an isolated pair of neutral C and Fe atoms, lowest electronic state found, relative to the separate atoms; scalar-relativistic LDA (remark: not checked against measurements); interatomic potential at 1.4 Å -5.930 eV
Ba–Ir pair (neutral atoms, isolated), lowest electronic state found, relative to the separated-atom limit; scalar-relativistic r²SCAN (remark: not checked against measurements; lacks spin-orbit coupling, which matters here); interatomic potential at 2 Å -2.785 eV; interatomic potential at 2.2 Å -3.878 eV
Fe–Bi pair (neutral atoms, isolated), lowest electronic state found, relative to the separated-atom limit; scalar-relativistic PBE0 (remark: not checked against measurements; lacks spin-orbit coupling, which matters here); interatomic potential at 1.6 Å 14.80 eV; interatomic potential at 1.8 Å 5.246 eV; interatomic potential at 2 Å 1.057 eV; interatomic potential at 2.2 Å -0.658 eV; interatomic potential at 2.4 Å -1.165 eV
H–C pair (neutral atoms, isolated), lowest electronic state found, relative to the separated-atom limit; scalar-relativistic r²SCAN (remark: not checked against measurements); interatomic potential at 0.6 Å 9.322 eV; interatomic potential at 0.7 Å 2.785 eV; interatomic potential at 0.8 Å -0.672 eV; interatomic potential at 0.9 Å -2.426 eV
Ge–Tl pair (neutral atoms, isolated), lowest electronic state found, relative to the separated-atom limit; scalar-relativistic MP2 (remark: not checked against measurements; lacks spin-orbit coupling, which matters here); interatomic potential at 1.8 Å 4.613 eV; interatomic potential at 2 Å 0.869 eV; interatomic potential at 2.2 Å -1.002 eV; interatomic potential at 2.4 Å -1.837 eV
Na–Ru pair (neutral atoms, isolated), lowest electronic state found, relative to the separated-atom limit; scalar-relativistic LDA (remark: not checked against measurements); interatomic potential at 1.8 Å 1.549 eV; interatomic potential at 2 Å -0.114 eV; interatomic potential at 2.2 Å -1.033 eV; interatomic potential at 2.4 Å -1.475 eV
C–Tl pair (neutral atoms, isolated), lowest electronic state found, relative to the separated-atom limit; scalar-relativistic LDA (remark: not checked against measurements); interatomic potential at 0.5 Å 787.0 eV; interatomic potential at 0.6 Å 441.5 eV; interatomic potential at 0.7 Å 254.0 eV
B–La pair (neutral atoms, isolated), lowest electronic state found, relative to the separated-atom limit; scalar-relativistic MP2 (remark: not checked against measurements); interatomic potential at 1.1 Å 34.85 eV; interatomic potential at 1.2 Å 21.26 eV; interatomic potential at 1.3 Å 12.64 eV; interatomic potential at 1.4 Å 7.190 eV; interatomic potential at 1.5 Å 3.618 eV; interatomic potential at 1.6 Å 1.177 eV
free pair of neutral molybdenum atoms, lowest electronic state found, relative to the separated-atom limit; scalar-relativistic MP2 (remark: not checked against measurements); interatomic potential at 0.45 Å 3565.0 eV; interatomic potential at 0.5 Å 2564.7 eV; interatomic potential at 0.6 Å 1443.0 eV; interatomic potential at 0.7 Å 861.6 eV; interatomic potential at 0.8 Å 515.4 eV; interatomic potential at 0.9 Å 302.0 eV
Br–Sr pair (neutral atoms, isolated), lowest electronic state found, relative to the separated-atom limit; scalar-relativistic PBE0 (remark: not checked against measurements); interatomic potential at 2.2 Å -1.894 eV; interatomic potential at 2.4 Å -3.300 eV
P–Sb pair (neutral atoms, isolated), lowest electronic state found, relative to the separated-atom limit; scalar-relativistic ωB97M-V (remark: not checked against measurements); interatomic potential at 1.3 Å 36.60 eV; interatomic potential at 1.4 Å 23.21 eV; interatomic potential at 1.5 Å 13.72 eV; interatomic potential at 1.6 Å 7.133 eV; interatomic potential at 1.8 Å -0.219 eV; interatomic potential at 2 Å -2.975 eV
an isolated pair of neutral Na and Zn atoms, lowest electronic state found, relative to the separate atoms; scalar-relativistic Hartree-Fock (remark: not checked against measurements); interatomic potential at 0.15 Å 11039.7 eV; interatomic potential at 0.2 Å 6322.7 eV; interatomic potential at 0.25 Å 4042.2 eV; interatomic potential at 0.3 Å 2655.9 eV; interatomic potential at 0.35 Å 1789.3 eV; interatomic potential at 0.4 Å 1247.0 eV